DFT results

With LAK on r2SCAN geometries, we obtain for a Zn atom (bonded to 4 O; to 5 O without the defect; 3.91 Å from the defect) at an O vacancy holding two H (charge 0; as two H on metals; the missing O was bonded to 1 Ga and 3 Zn; nearest metals Zn at 1.9 Å, Zn at 2.0 Å, Zn at 2.5 Å, Ga at 3.2 Å and Zn at 3.3 Å) in a-In–Ga–Zn–O with cation ratio In:Ga:Zn = 2:1:3 (remark: such values missed their lab check; a learned potential made the glass) a quadrupole coupling C_Q of ⁶⁷Zn of 24.5 MHz. With HSE06 on r2SCAN geometries, we obtain for a Zn atom (bonded to 5 O at 1.95 to 2.14 Å) in amorphous ternary oxide containing gallium and zinc in a mole ratio of 2 to 1 (melt-quench model no. 6, without defects) (remark: such values missed their lab check; a learned potential made the glass) a quadrupole coupling C_Q of ⁶⁷Zn of 22.4 MHz.